{"compound": "NH2NH adsorbed on Ru(0001) precovered with 1.3 dmbd per nm²", "system": "1.59 nm² cell, dmbd: 2,3-dimethylbutadiene", "method": "r2SCAN+rVV10//rev-vdW-DF2", "remark": "the same calculation in rev-vdW-DF2 missed its lab check on clean surfaces; the clean surface's cell may differ in width", "change in adsorption energy relative to the clean surface (positive = weaker binding) [eV]": 0.28}
{"compound": "MoOCl₄ adsorbed on the Mo(110) surface precovered with 23.2 × 10^14 B atoms/cm²", "system": "A = 1.12 nm²", "method": "rev-vdW-DF2", "remark": "this method missed its lab check on clean surfaces; an adsorbed state may be short-lived; it may split as it lands; it binds differently on the clean surface", "change in adsorption energy relative to the clean surface (positive = weaker binding) [eV]": 4.07}